Calculated properties

When a selenium-for-oxygen substitution (SeO) (next to 1 Nb and 2 Sc) in wolframite-type ScNbO4 (1 of 16 replaced) is calculated with HSE06 hybrid DFT, the substitution energy is 5.39 eV.

When a tantalum-for-niobium substitution (TaNb) in 1T-NbS2 (1 of 9 replaced) is calculated with DFT (PBEsol) (remark: doubtful: it includes the strain energy of another functional's geometry), the substitution energy is -0.22 eV.